First-principles data

At the HSE06 on r²SCAN geometries level, an O atom (bonded to 3 In and 1 Zn at 1.94 to 2.25 Å) in amorphous InGaZnO4 (defect-free, quenched sample 3) (remark: such values missed their lab check; a learned potential made the glass) shows a ¹⁷O quadrupole coupling constant (C_Q) of -1.61 MHz.